DFT results

[PBEsol] Lu4Hf3O12 (space group P-1), (001) face, film thickness 12.4 Å: CBM depth below vacuum = 2.55 eV
[r²SCAN+rVV10] Pt2SSe2Te (space group P2_1), sheet, thickness of 2 layers (remark: doubtful): CBM depth below vacuum = 4.55 eV
[HSE06+D3] MgCd2Cl6 (space group C2/m), sheet, 1 layer: CBM depth below vacuum = 3.30 eV
[HISS] KAsF6 (space group C2/m), (001) surface, 12.6 Å film: CBM depth below vacuum = 2.71 eV
[PBEsol] anatase TiO2 (space group I41/amd), (110) surface, 5.3 Å film: CBM depth below vacuum = 4.37 eV; vs experiment: TiO2 (anatase, I41/amd): electron affinity 3.9 eV
[LDA] HfPt4S2Se8 (space group Cm), sheet, thickness of 2 layers (remark: doubtful): CBM depth below vacuum = 5.11 eV
[HSE06] VSiO3 (space group C2/c), (001) face, film thickness 5.0 Å (remark: not the ground state): CBM depth below vacuum = 3.63 eV
[LDA] TiSiC2 (space group P3m1), (11-20) face, film thickness 9.7 Å: CBM depth below vacuum = 3.61 eV
[HSE06] α-tellurium dioxide (space group P4_12_12), (100) face, film thickness 7.3 Å: CBM depth below vacuum = 2.27 eV
[optB88-vdW] strontium trisulfide (space group Aea2), (100) face, film thickness 16.9 Å: CBM depth below vacuum = 3.80 eV
[HISS] iron tetraphosphide (space group C222_1), (010) face, film thickness 10.1 Å: CBM depth below vacuum = 3.53 eV
[HISS] PbTe (space group P63/mmc), (11-20) surface, 13.5 Å film: CBM depth below vacuum = 3.81 eV; vs experiment: PbTe (Fm-3m): electron affinity 4.6 eV
[r2SCAN] Y2V2O7 (space group C2/m), (110) surface, 16.0 Å film: CBM depth below vacuum = 2.85 eV
[WC] MgBe2S3 (space group Cc), (010) face, film thickness 16.4 Å: CBM depth below vacuum = 2.87 eV
[PBEsol] Fr2Na3Br5 (space group C2/m), (100) face, film thickness 13.2 Å: CBM depth below vacuum = 1.87 eV
[r2SCAN] BaTeS3 (space group Pnma), (001) face, film thickness 22.0 Å: CBM depth below vacuum = 2.83 eV
[rev-vdW-DF2] Hf3Zr2S5Se5 (space group Cm), sheet, 1 layer: CBM depth below vacuum = 5.31 eV
[HSE06] yttrium(III) selenide (space group Fddd), (001) face, film thickness 18.1 Å: CBM depth below vacuum = 3.42 eV
[TASK] BaScAuSe3 (space group P2_1/m), (010) face, film thickness 4.1 Å: CBM depth below vacuum = 2.79 eV
[r2SCAN] Ba2SeTe (space group R-3m), (11-20) face, film thickness 9.5 Å: CBM depth below vacuum = 2.04 eV
[HSE06] InAl2P3 (space group Cc), (010) face, film thickness 17.8 Å: CBM depth below vacuum = 4.04 eV
[PBEsol] Cs2KRhF6 (space group Fm-3m), (110) surface, 6.4 Å film: CBM depth below vacuum = 2.25 eV
[HSE06] FrAuSe (space group Cmcm), (100) surface, 10.9 Å film: CBM depth below vacuum = 2.17 eV
[PBEsol] In3Al2N4As (space group R3m), (11-20) face, film thickness 3.5 Å: CBM depth below vacuum = 4.00 eV